Relaxed structures from a DFT study of an O vacancy near the interface of SiO2 on relaxed Si0.25Ge0.75(001)

They can include metastable forms and reference structures, such as a clean host or a free molecule. Learned potentials proposed many of the starting structures, and made any amorphous part.

A periodic cell (Ge70H4O71Si66), relaxed in r2SCAN:
211
Lattice="11.2212 0 0 0 11.2212 0 0.0683 0.5976 30.4881" pbc="T T T"
O 10.633 5.556 0.123
O 3.581 11.142 0.427
Ge 6.706 1.168 0.499
Ge 1.729 7.443 0.521
O 5.373 9.302 0.458
Si 4.833 4.835 0.738
Si 6.713 6.396 0.749
Si 0.744 1.176 0.787
Si 9.675 4.474 0.873
Si 10.311 10.584 0.881
Si 5.898 8.387 1.723
Si 2.712 0.353 1.783
Ge 5.686 2.929 1.931
Ge 2.941 5.816 1.897
Ge 8.409 0.209 2.033
Ge 0.143 8.686 1.972
Ge 11.074 2.954 2.055
Ge 8.352 5.732 2.32
Ge 4.144 1.603 3.29
Ge 1.462 4.371 3.293
Ge 4.321 7.278 3.305
Ge 7.082 9.837 3.305
Ge 9.881 7.287 3.402
Ge 1.617 10.025 3.36
Ge 9.715 1.624 3.555
Ge 7.025 4.197 3.593
Ge 5.587 0.093 4.657
Si 2.836 3.006 4.749
Ge 0.044 5.775 4.744
Ge 0.048 0.146 4.763
Ge 5.588 5.754 4.799
Si 2.935 8.616 4.778
Si 8.492 8.615 4.818
Si 8.441 2.962 5.016
Ge 1.451 1.604 6.142
Ge 1.481 7.203 6.121
Ge 7.081 7.176 6.148
Ge 6.992 1.488 6.183
Si 4.185 4.364 6.17
Si 9.876 4.4 6.209
Si 4.255 9.982 6.161
Si 9.865 9.979 6.173
Ge 2.861 0.163 7.548
Ge 5.651 8.6 7.546
Ge 0.04 2.992 7.574
Ge 5.593 2.961 7.554
Ge 2.83 5.767 7.568
Ge 8.474 5.777 7.587
Ge 0.037 8.587 7.556
Ge 8.464 11.345 7.577
Ge 4.211 1.584 9.02
Ge 9.843 1.58 8.989
Ge 7.058 4.338 8.983
Ge 1.446 4.363 9.015
Ge 4.231 7.2 8.975
Ge 9.841 7.204 9.017
Ge 1.462 9.973 8.994
Ge 7.062 9.957 9.009
Si 2.849 2.998 10.409
Si 8.474 2.974 10.384
Ge 11.221 5.744 10.412
Ge 5.616 5.755 10.377
Si 2.863 8.588 10.392
Si 8.442 8.593 10.404
Ge 0.028 11.377 10.409
Ge 5.643 11.381 10.411
Si 9.813 9.969 11.746
Ge 1.464 1.612 11.801
Ge 7.088 1.606 11.793
Si 9.823 4.331 11.785
Si 4.217 4.373 11.773
Ge 1.456 7.163 11.762
Ge 7.033 7.182 11.774
Si 4.24 9.966 11.762
Ge 11.186 8.55 13.093
Ge 11.244 3.01 13.225
Ge 5.659 3.058 13.166
Ge 2.827 5.721 13.209
Ge 8.423 5.725 13.153
Ge 5.59 8.574 13.192
Ge 2.906 11.39 13.159
Ge 8.489 11.375 13.188
Ge 1.389 9.965 14.428
Ge 4.339 1.615 14.586
Ge 9.843 1.607 14.647
Ge 9.837 7.095 14.555
Ge 4.138 7.192 14.639
Ge 7.086 9.93 14.577
Ge 1.45 4.347 14.736
Ge 6.998 4.461 14.693
Si 8.51 8.539 15.928
Si 2.663 8.602 15.924
Si 8.428 3.022 16.001
Ge 0.083 11.353 15.968
Ge 5.756 11.371 16
Si 2.887 2.88 16.061
Ge 11.241 5.825 16.142
Ge 5.559 5.922 16.147
Ge 3.77 10.377 17.036
Si 2.042 0.866 17.14
Si 10.306 9.517 17.123
Si 0.835 7.843 17.263
Si 7.212 1.55 17.351
Si 4.266 4.308 17.408
Si 7.052 7.403 17.412
Ge 9.898 4.221 17.5
H 10.917 3.179 17.988
O 8.402 0.891 18.308
O 7.742 6.303 18.383
O 6.468 8.567 18.433
O 3.297 5.087 18.53
H 3.973 10.024 18.505
Si 5.558 2.675 18.56
O 9.884 9.936 18.665
O 1.867 0.808 18.802
O 1.036 7.72 18.913
O 4.368 1.625 18.996
Si 8.879 5.535 19.231
Si 8.993 11.071 19.4
Si 2.931 1.597 19.739
O 0.881 5.236 19.666
Si 2.369 4.634 19.783
O 9.945 6.643 19.776
O 2.267 3.049 19.868
O 6.264 3.156 19.94
Si 6.624 9.145 19.941
Si 0.326 6.728 19.98
O 7.695 10.35 20.062
O 9.954 0.611 20.486
O 8.142 4.878 20.525
O 5.178 9.668 20.488
Si 6.718 4.268 21.003
O 7.091 7.957 20.96
O 5.539 5.374 21.067
O 3.199 1.005 21.203
O 2.945 5.131 21.196
O 3.972 7.489 21.366
O 0.668 7.194 21.486
Si 4.202 5.94 21.765
Si 4.419 8.99 21.764
Si 10.565 11.489 21.96
O 3.132 9.836 22.229
O 10.062 9.979 22.206
O 0.957 11.473 22.194
O 6.917 3.519 22.408
Si 2.565 11.355 22.397
Si 6.919 7.952 22.574
O 5.572 8.816 22.921
O 9.928 1.284 23.038
O 6.812 6.449 23.147
Si 0.504 6.915 23.067
O 10.97 5.508 23.329
O 8.196 8.553 23.292
O 4.187 5.734 23.373
Si 9.661 9.125 23.501
O 3.106 0.657 23.835
O 1.924 6.942 23.817
O 10.805 8.038 23.758
Si 6.592 3.063 23.916
O 5.215 2.234 24.001
O 7.754 2.049 24.389
Si 9.365 1.972 24.388
O 9.934 3.462 24.47
Si 3.185 6.257 24.539
Si 10.133 5.036 24.63
Si 7.135 5.92 24.65
O 6.534 4.42 24.819
O 8.737 5.831 24.788
O 9.502 10.027 24.801
Si 4.129 1.402 24.857
O 3.923 7.373 25.444
O 2.748 5.011 25.463
O 9.833 1.171 25.715
O 3.253 2.45 25.71
O 6.52 6.999 25.701
O 4.877 11.624 25.913
O 10.983 5.337 25.966
O 0.58 10.605 25.978
Si 10.189 10.84 25.975
Si 5.185 7.606 26.43
Si 3.224 3.857 26.484
O 5.226 9.179 26.831
O 4.666 4.212 27.107
O 2.935 10.541 27.199
Si 4.552 10.624 27.162
Si 1.422 11.035 27.302
O 1.149 1.399 27.434
O 9.62 10.278 27.383
Si 10.74 5.211 27.551
O 2.234 3.737 27.744
O 5.011 6.748 27.794
O 9.239 5.711 27.928
O 10.92 3.658 28.022
Si 5.258 5.202 28.228
Si 1.047 2.778 28.26
O 6.827 4.816 28.32
O 0.58 6.215 28.267
O 0.759 10.288 28.583
O 5.027 11.164 28.636
Si 10.411 9.87 28.733
Si 8.093 5.497 29.046
O 10.374 8.293 29.067
Si 0.212 7.141 29.557
H 7.436 2.343 29.74
O 4.549 5.001 29.666
O 7.549 6.878 29.744
O 1.202 2.395 29.805
O 9.752 10.749 29.904
O 8.707 4.513 30.199
Si 5.104 11.343 30.276
H 2.798 9.058 30.463

A periodic cell (Ge70H4O71Si66), relaxed in HSE06:
211
Lattice="11.2212 0 0 0 11.2212 0 0.0683 0.5976 30.4881" pbc="T T T"
O 10.618 5.562 0.126
O 3.585 11.133 0.437
Ge 6.706 1.162 0.493
Ge 1.721 7.438 0.521
O 5.374 9.296 0.459
Si 4.831 4.838 0.748
Si 0.744 1.175 0.789
Si 6.71 6.391 0.762
Si 9.67 4.478 0.88
Si 10.316 10.584 0.888
Si 5.896 8.386 1.724
Si 2.713 0.353 1.783
Ge 5.687 2.925 1.927
Ge 2.936 5.817 1.901
Ge 8.409 0.21 2.03
Ge 0.144 8.685 1.975
Ge 11.076 2.956 2.056
Ge 8.352 5.734 2.332
Ge 4.143 1.606 3.29
Ge 1.463 4.37 3.296
Ge 4.318 7.281 3.303
Ge 7.085 9.835 3.303
Ge 9.882 7.292 3.407
Ge 1.619 10.028 3.358
Ge 9.712 1.626 3.551
Ge 7.023 4.191 3.592
Ge 5.587 0.093 4.649
Si 2.837 3.008 4.75
Ge 0.044 5.775 4.743
Ge 0.047 0.148 4.755
Ge 5.587 5.754 4.792
Si 2.938 8.621 4.776
Si 8.492 8.617 4.82
Si 8.441 2.963 5.016
Ge 1.45 1.604 6.138
Ge 1.483 7.207 6.117
Ge 7.08 7.175 6.144
Ge 6.991 1.486 6.178
Si 4.186 4.366 6.165
Si 9.876 4.401 6.205
Si 4.257 9.986 6.157
Si 9.867 9.983 6.168
Ge 2.863 0.165 7.543
Ge 5.594 2.964 7.548
Ge 5.652 8.602 7.54
Ge 0.041 2.994 7.568
Ge 2.832 5.769 7.563
Ge 8.475 5.778 7.583
Ge 0.038 8.591 7.551
Ge 8.466 11.347 7.572
Ge 4.212 1.587 9.015
Ge 9.845 1.583 8.984
Ge 7.06 4.339 8.977
Ge 1.448 4.365 9.01
Ge 4.232 7.204 8.97
Ge 9.842 7.208 9.012
Ge 1.465 9.975 8.99
Ge 7.065 9.958 9.004
Si 2.851 3.001 10.405
Si 8.477 2.977 10.378
Ge 11.223 5.747 10.406
Ge 5.618 5.759 10.37
Si 2.866 8.591 10.386
Si 8.443 8.595 10.4
Ge 0.031 11.38 10.403
Ge 5.646 11.383 10.404
Si 9.816 9.971 11.737
Ge 1.466 1.614 11.796
Ge 7.09 1.608 11.785
Si 9.825 4.334 11.776
Si 4.22 4.376 11.765
Ge 1.46 7.166 11.755
Ge 7.034 7.185 11.769
Si 4.242 9.968 11.754
Ge 8.426 5.726 13.144
Ge 11.188 8.553 13.084
Ge 11.245 3.015 13.216
Ge 5.662 3.061 13.155
Ge 2.832 5.724 13.201
Ge 5.589 8.578 13.187
Ge 2.911 11.391 13.151
Ge 8.493 11.377 13.178
Ge 1.394 9.965 14.421
Ge 9.839 7.099 14.547
Ge 4.343 1.616 14.575
Ge 9.844 1.609 14.637
Ge 4.138 7.197 14.637
Ge 7.09 9.932 14.569
Ge 1.452 4.353 14.726
Ge 7.002 4.46 14.684
Si 8.513 8.542 15.92
Si 2.659 8.605 15.922
Si 2.891 2.883 16.042
Si 8.431 3.022 15.993
Ge 0.09 11.358 15.951
Ge 5.76 11.377 15.989
Ge 11.24 5.829 16.131
Ge 5.567 5.922 16.136
Ge 3.771 10.385 17.024
Si 2.048 0.876 17.121
Si 10.309 9.526 17.107
Si 7.212 1.556 17.346
Si 0.828 7.847 17.258
Si 4.268 4.304 17.388
Si 7.062 7.398 17.405
Ge 9.909 4.215 17.487
H 10.928 3.171 17.972
O 8.391 0.903 18.316
O 7.766 6.298 18.36
O 6.476 8.551 18.431
Si 5.549 2.675 18.544
O 3.302 5.081 18.507
H 3.975 10.031 18.494
O 9.883 9.957 18.642
O 1.863 0.832 18.78
O 1.016 7.716 18.906
O 4.36 1.623 18.968
Si 8.884 5.519 19.22
Si 8.992 11.076 19.392
O 0.894 5.234 19.648
Si 2.931 1.603 19.721
Si 2.383 4.64 19.766
O 9.947 6.615 19.784
O 2.285 3.059 19.868
O 6.231 3.164 19.928
Si 6.629 9.14 19.933
Si 0.326 6.716 19.976
O 7.699 10.342 20.046
O 9.952 0.605 20.485
O 8.133 4.854 20.498
O 5.181 9.664 20.469
Si 6.711 4.26 20.992
O 7.093 7.965 20.962
O 5.549 5.378 21.08
O 3.201 1.008 21.181
O 2.961 5.153 21.169
O 3.994 7.5 21.386
O 0.667 7.172 21.483
Si 4.211 5.947 21.767
Si 4.434 9.007 21.759
Si 10.575 11.498 21.956
O 3.146 9.853 22.218
O 10.081 9.994 22.224
O 0.967 11.487 22.18
O 6.913 3.503 22.39
Si 2.573 11.368 22.382
Si 6.923 7.975 22.574
O 5.589 8.857 22.912
O 9.944 1.3 23.029
Si 0.503 6.906 23.065
O 6.8 6.479 23.156
O 10.967 5.505 23.337
O 8.206 8.567 23.28
O 4.169 5.724 23.369
Si 9.671 9.128 23.504
O 10.806 8.034 23.745
O 3.113 0.674 23.817
O 1.916 6.934 23.823
Si 6.599 3.059 23.902
O 5.233 2.219 24.004
Si 9.376 1.974 24.381
O 7.768 2.058 24.374
O 9.946 3.46 24.477
Si 3.178 6.251 24.54
Si 10.127 5.034 24.634
Si 7.129 5.923 24.644
O 6.532 4.421 24.793
O 8.729 5.822 24.777
O 9.508 10.006 24.818
Si 4.134 1.4 24.852
O 3.925 7.364 25.44
O 2.75 5.01 25.47
O 9.831 1.161 25.701
O 3.269 2.457 25.702
O 6.516 6.989 25.708
O 4.86 11.614 25.912
O 10.961 5.341 25.976
O 0.577 10.603 25.988
Si 10.188 10.836 25.981
Si 5.182 7.6 26.429
Si 3.228 3.854 26.487
O 5.218 9.172 26.829
O 4.662 4.213 27.122
O 2.93 10.528 27.209
Si 4.544 10.615 27.163
Si 1.42 11.027 27.309
O 1.156 1.39 27.443
O 9.617 10.29 27.392
Si 10.728 5.204 27.558
O 2.236 3.724 27.741
O 5.008 6.746 27.793
O 9.229 5.693 27.945
O 10.925 3.652 28.018
Si 5.252 5.206 28.24
Si 1.048 2.772 28.261
O 6.816 4.811 28.342
O 0.564 6.209 28.273
O 0.756 10.281 28.586
O 5.022 11.153 28.637
Si 10.408 9.87 28.736
Si 8.084 5.489 29.063
O 10.368 8.294 29.063
Si 0.197 7.139 29.557
H 7.435 2.335 29.732
O 4.542 5.019 29.677
O 1.192 2.393 29.807
O 7.542 6.869 29.759
O 9.76 10.746 29.913
O 8.699 4.509 30.215
Si 5.102 11.334 30.276
H 2.791 9.048 30.458

A periodic cell (Ge140H8O143Si132), relaxed in HSE06:
423
Lattice="11.2212 11.2212 0 -11.2212 11.2212 0 0.0683 0.5976 30.4881" pbc="T T T"
O -0.612 5.556 0.109
O -0.638 16.801 0.122
O -0.079 0.312 0.358
O -7.604 11.13 0.445
O 3.561 11.106 0.449
Ge 1.702 7.44 0.52
O -5.824 9.296 0.469
O 5.366 9.286 0.452
Ge -4.495 12.389 0.508
Ge 6.661 12.383 0.48
Ge 1.693 18.633 0.492
Si -6.399 16.045 0.726
Si 4.808 16.05 0.746
Si -4.509 17.6 0.742
Si 0.979 1.481 0.796
Si -4.533 6.387 0.761
Si 10.097 10.36 0.82
Si 0.742 12.386 0.794
Si -1.569 4.501 0.887
Si -0.911 10.584 0.892
Si -1.557 15.695 0.881
Si -5.325 8.377 1.735
Si 5.888 8.371 1.715
Si -8.442 11.601 1.804
Si 2.699 11.561 1.797
Ge 2.924 5.807 1.882
Ge -5.528 14.149 1.929
Ge 5.666 14.144 1.925
Ge 2.917 17.031 1.889
Ge 0.126 8.68 1.975
Ge -2.81 11.426 2.044
Ge 8.343 11.405 2.008
Ge -0.14 14.179 2.045
Ge 0.115 19.858 1.958
Ge -0.158 3.034 2.099
Ge -2.888 5.75 2.33
Ge -2.874 16.952 2.325
Ge 1.465 4.4 3.33
Ge -6.922 7.277 3.29
Ge 4.302 7.271 3.285
Ge -4.127 9.825 3.311
Ge 7.059 9.819 3.311
Ge -9.624 10.027 3.303
Ge -7.043 12.835 3.322
Ge 4.128 12.825 3.291
Ge 1.459 15.583 3.296
Ge -1.353 7.292 3.414
Ge 1.607 10.012 3.361
Ge -1.35 18.493 3.418
Ge -1.516 1.599 3.498
Ge -1.507 12.855 3.546
Ge -4.195 15.414 3.588
Ge 7.021 15.405 3.578
Ge 0.044 0.141 4.725
Ge -5.611 11.313 4.668
Ge 5.572 11.309 4.655
Si 2.837 3.008 4.76
Ge -5.64 5.753 4.779
Ge 0.039 5.792 4.765
Ge 5.582 5.757 4.782
Si -8.303 8.629 4.751
Si -2.733 8.614 4.838
Si 2.928 8.607 4.778
Si 8.481 8.611 4.822
Ge 0.046 11.37 4.754
Si 2.829 14.225 4.757
Ge 0.04 16.983 4.75
Si -2.78 2.936 4.984
Si -2.781 14.182 5.015
Ge 1.44 1.593 6.126
Ge -4.152 7.165 6.146
Ge 1.478 7.213 6.135
Si -6.974 9.982 6.141
Ge 1.444 12.819 6.144
Ge -4.151 18.39 6.146
Ge 1.478 18.432 6.107
Si -1.355 4.383 6.187
Si 4.187 4.372 6.163
Si -1.352 9.987 6.17
Si 4.244 9.978 6.155
Si 9.867 9.983 6.152
Ge -4.22 12.708 6.192
Ge 6.987 12.702 6.171
Si -1.349 15.615 6.209
Si 4.183 15.59 6.157
Ge -5.583 8.599 7.536
Ge 5.643 8.6 7.542
Ge -8.363 11.379 7.538
Ge 5.591 14.185 7.543
Ge 0.03 19.812 7.546
Ge 0.034 2.986 7.561
Ge -2.752 5.761 7.576
Ge 2.832 5.766 7.569
Ge 0.033 8.598 7.564
Ge -2.747 11.346 7.582
Ge 8.467 11.342 7.564
Ge 2.857 11.378 7.55
Ge -5.628 14.189 7.55
Ge 0.036 14.21 7.575
Ge -2.752 16.994 7.586
Ge 2.83 16.992 7.558
Ge -1.383 1.579 8.978
Ge 1.446 4.355 9.003
Ge -6.995 7.201 8.968
Ge -1.387 7.2 9.004
Ge 4.228 7.202 8.973
Ge -9.759 9.969 8.985
Ge -4.159 9.951 8.995
Ge 1.463 9.973 9.002
Ge 7.067 9.952 8.996
Ge -7.016 12.808 9.008
Ge -1.377 12.803 8.993
Ge 4.209 12.809 9.011
Ge -4.163 15.555 8.983
Ge 1.449 15.584 9.005
Ge 7.056 15.55 8.978
Ge -1.385 18.429 9.008
Ge 0.002 5.742 10.399
Si -2.786 8.587 10.399
Si 2.862 8.585 10.396
Ge -5.575 11.383 10.395
Ge 0.032 11.381 10.412
Ge 5.649 11.383 10.397
Si -8.376 14.216 10.407
Si -2.748 14.193 10.389
Si 2.847 14.219 10.407
Si 8.473 14.188 10.383
Ge -5.605 16.98 10.374
Ge 0.002 16.967 10.401
Ge 5.616 16.978 10.368
Si -2.784 19.812 10.404
Si 2.859 19.805 10.389
Ge 0.029 22.599 10.398
Si -6.978 9.966 11.742
Si -1.409 9.966 11.733
Si 4.247 9.967 11.748
Si -1.406 21.191 11.733
Si -1.396 4.331 11.769
Ge -4.193 7.18 11.769
Ge 1.457 7.155 11.758
Ge -9.764 12.831 11.795
Ge -4.136 12.822 11.79
Ge 1.462 12.835 11.804
Ge 7.088 12.819 11.79
Si -7.004 15.595 11.762
Si -1.394 15.555 11.776
Si 4.22 15.595 11.762
Ge -4.191 18.402 11.775
Ge 1.456 18.378 11.758
Ge -2.794 5.723 13.141
Ge -0.035 8.549 13.083
Ge -8.31 11.385 13.141
Ge 2.915 11.387 13.149
Ge -2.795 16.943 13.15
Ge -0.036 19.772 13.084
Ge 0.019 3.012 13.218
Ge 2.831 5.717 13.208
Ge -5.637 8.578 13.185
Ge 5.586 8.579 13.191
Ge -2.73 11.367 13.181
Ge 8.494 11.366 13.184
Ge 0.021 14.235 13.226
Ge -5.564 14.282 13.16
Ge 5.659 14.279 13.158
Ge 2.832 16.938 13.205
Ge 1.399 9.96 14.415
Ge 1.399 21.183 14.412
Ge -1.383 7.093 14.543
Ge -1.382 18.316 14.547
Ge 4.132 7.202 14.637
Ge -4.131 9.922 14.569
Ge 7.095 9.918 14.575
Ge -6.882 12.829 14.57
Ge -1.377 12.82 14.639
Ge 4.346 12.829 14.577
Ge 9.845 12.823 14.638
Ge 4.132 18.422 14.633
Ge 1.449 4.345 14.726
Ge 1.456 15.567 14.73
Ge -4.221 15.679 14.689
Ge 7.004 15.68 14.677
Si -2.711 8.529 15.921
Si 2.654 8.606 15.928
Ge 0.097 11.346 15.948
Si -2.708 19.747 15.934
Si 2.656 19.829 15.924
Ge 0.098 22.57 15.942
Ge -5.464 11.368 15.985
Ge 5.766 11.368 15.992
Si -8.326 14.098 16.036
Si 2.901 14.099 16.045
Si -2.793 14.233 15.998
Si 8.431 14.244 15.99
Ge 0.01 5.82 16.132
Ge 5.564 5.932 16.142
Ge 0.015 17.042 16.13
Ge 5.565 17.145 16.128
Ge -7.451 10.385 17.028
Ge 3.776 10.382 17.028
Si -0.913 9.517 17.103
Si -9.169 12.096 17.118
Si 2.055 12.092 17.12
Si -0.907 20.743 17.103
Si 0.819 7.836 17.259
Si -4.018 12.769 17.345
Si 7.22 12.777 17.341
Si 0.823 19.061 17.254
Si -4.164 7.388 17.403
Si 7.064 7.39 17.43
Si -6.958 15.526 17.379
Si 4.279 15.524 17.386
Ge -1.315 4.21 17.493
Ge -1.309 15.427 17.486
H -0.295 3.17 17.978
H -0.29 14.384 17.968
O -2.845 12.116 18.321
O 8.425 12.149 18.296
O -3.463 6.288 18.361
O -4.75 8.543 18.428
O -3.47 17.494 18.38
O 3.285 5.069 18.496
O 6.504 8.55 18.463
H -7.252 10.034 18.499
H 3.975 10.027 18.499
Si -5.68 13.899 18.535
Si 5.555 13.891 18.542
O 3.315 16.305 18.505
O -1.343 9.95 18.636
O -1.324 21.188 18.636
O 1.866 12.046 18.778
O -9.364 12.054 18.775
O 1.009 7.71 18.908
O 1.017 18.938 18.903
O 4.363 12.839 18.96
O -6.87 12.851 18.967
Si -2.345 5.513 19.223
Si -2.33 16.723 19.221
Si -2.236 11.065 19.389
Si 9.018 11.101 19.377
O 0.896 16.449 19.619
O 0.897 5.235 19.678
Si -8.298 12.822 19.721
Si 2.934 12.822 19.715
Si 2.384 4.634 19.771
O -1.28 6.608 19.785
Si 2.385 15.86 19.754
O -1.272 17.829 19.775
O 2.274 3.054 19.882
Si -4.596 9.125 19.932
Si 6.664 9.174 19.95
O 2.29 14.279 19.852
O -5.001 14.4 19.915
O 6.232 14.376 19.931
Si 0.319 6.716 19.984
O -3.521 10.323 20.049
O 7.716 10.392 20.031
Si 0.329 17.927 19.963
O -3.098 4.853 20.503
O -6.04 9.654 20.471
O 5.219 9.706 20.482
O -1.275 11.817 20.479
O 9.979 11.845 20.471
O -3.058 16.04 20.504
O -4.138 7.941 20.956
O 7.156 8.034 21.005
Si -4.502 15.485 20.98
Si 6.704 15.472 20.997
O -5.62 16.651 21.041
O 5.535 16.581 21.092
O 3.006 5.144 21.157
O -8.027 12.213 21.175
O 3.199 12.236 21.179
O 2.947 16.375 21.162
O 3.995 7.525 21.27
O 3.996 18.714 21.397
O 0.65 7.184 21.489
O 0.68 18.36 21.473
Si 4.247 5.99 21.702
Si 4.43 9.012 21.725
Si -6.78 8.999 21.765
Si 4.197 17.159 21.774
Si -0.652 11.488 21.948
Si 10.576 11.483 21.945
O -8.068 9.844 22.227
O 3.135 9.848 22.184
O -1.147 9.986 22.221
O -10.256 11.465 22.188
O 0.961 11.482 22.168
O -1.146 21.191 22.171
Si -8.649 11.356 22.381
Si 2.567 11.362 22.368
O -4.356 14.717 22.379
O 6.91 14.716 22.394
Si -4.295 7.95 22.569
Si 6.939 8.026 22.612
O 5.541 8.817 22.913
O -5.617 8.852 22.912
O -1.288 12.503 23.024
O 9.932 12.486 23.029
Si 0.519 6.932 23.076
Si 0.487 18.097 23.051
O -4.438 6.461 23.166
O -4.318 17.733 23.152
O 4.246 5.835 23.309
O -2.989 8.51 23.257
O -0.231 16.678 23.337
O -0.232 5.536 23.379
O 8.141 8.728 23.379
O 4.135 16.937 23.375
Si -1.55 9.121 23.504
Si -1.549 20.372 23.488
O -0.501 19.188 23.685
O 1.956 6.975 23.788
O -0.382 8.065 23.771
O -8.113 11.892 23.812
O 3.107 11.874 23.808
O 1.885 18.169 23.84
Si -4.636 14.281 23.901
Si 6.592 14.269 23.904
O 5.224 13.43 24
O -5.996 13.437 24.051
O -1.316 3.472 24.391
Si -1.855 13.176 24.375
Si 9.361 13.195 24.361
O -3.462 13.278 24.359
O 7.752 13.253 24.369
Si 3.232 6.296 24.482
O -1.272 14.653 24.475
Si 3.152 17.476 24.547
Si -1.103 5.03 24.641
Si -1.071 16.222 24.639
Si -4.054 17.148 24.641
Si -4.096 5.917 24.656
O -2.494 5.834 24.795
O -1.762 9.998 24.813
Si 4.119 12.614 24.842
O 6.539 15.629 24.801
O -4.682 15.657 24.772
O -2.46 17.021 24.807
O -1.504 21.284 24.78
Si -7.111 12.606 24.869
O 2.823 4.999 25.334
O 3.946 7.377 25.44
O 3.909 18.589 25.437
O 2.732 16.239 25.487
O -4.723 6.982 25.715
O 6.54 6.99 25.7
O -1.405 12.364 25.697
O 9.827 12.438 25.712
O -7.986 13.661 25.714
O 3.247 13.682 25.668
O -6.428 11.581 25.938
O 4.83 11.61 25.916
O -0.28 5.244 26.006
O 0.547 10.558 25.97
Si -1.061 10.815 25.975
Si 10.252 10.91 25.999
O -0.231 16.507 25.98
O 0.644 22.017 26.114
Si 3.244 3.884 26.411
Si -6.06 7.591 26.437
Si 5.208 7.598 26.426
Si 3.21 15.063 26.48
O 5.252 9.169 26.829
O -6.037 9.158 26.859
O -6.55 15.434 27.081
O 4.644 15.411 27.122
O 2.918 10.439 27.172
Si -6.694 10.604 27.217
Si 4.529 10.591 27.154
Si 1.414 10.956 27.284
O -1.629 10.281 27.391
O 9.612 10.291 27.351
O -8.301 10.529 27.397
O 1.194 12.544 27.429
Si -9.795 11.086 27.505
O 2.199 3.877 27.618
Si -0.505 5.195 27.595
Si -0.481 16.322 27.555
O 2.221 14.897 27.732
O 5.031 6.735 27.783
O -9.963 12.66 27.787
O 4.983 17.944 27.791
O -1.972 16.836 27.942
O -2.013 5.67 27.956
O -0.317 14.756 27.979
O -0.264 3.683 28.165
O 0.53 6.266 28.245
Si 1.052 13.921 28.245
Si -5.962 16.41 28.217
Si 5.231 16.406 28.24
O -4.4 16.005 28.331
O 0.612 17.255 28.31
Si 1.162 2.928 28.381
O 6.795 16.015 28.351
O 0.742 10.224 28.564
O 4.972 11.14 28.633
Si -0.837 9.869 28.737
O -6.134 11.162 28.653
Si -0.881 20.968 28.687
O 0.662 21.488 28.674
O -0.806 19.369 28.834
Si -3.159 5.476 29.074
O -0.911 8.304 29.099
Si -3.128 16.674 29.055
Si 0.213 18.281 29.503
Si 0.169 7.161 29.554
H 7.411 13.547 29.725
H -3.763 13.553 29.744
O -6.676 16.218 29.653
O 4.519 16.223 29.677
O -3.666 18.062 29.743
O -3.703 6.861 29.758
O 1.193 13.562 29.796
O 1.55 2.852 29.939
O 9.522 10.356 29.932
O -1.454 10.782 29.902
O -2.546 4.509 30.239
O -2.525 15.705 30.225
Si -6.083 11.337 30.29
Si 5.072 11.319 30.27
H 2.769 20.246 30.439
H 2.775 9.049 30.456
